Calculated properties

BEEF-vdW predicts that a neutral Hf vacancy in intermetallic HfIrIn [P-62m, no. 189] (27-atom cell) has a density of states within about 0.4 eV of the Fermi level of 0.591 states/eV per atom.